Simulation summary

Zr<sub>5</sub>TaSi<sub>4</sub> (P4/m), (3 1 0) surface / r²SCAN / vacuum work function 3.83 eV
HfMoAl (Cmcm), (112) surface / r²SCAN / vacuum work function 3.67 eV
UPt8 (I4/mmm), (301) surface / r²SCAN / vacuum work function 4.92 eV
V<sub>3</sub>CSe (Cmcm), (1 3 0) surface / r²SCAN / vacuum work function 3.97 eV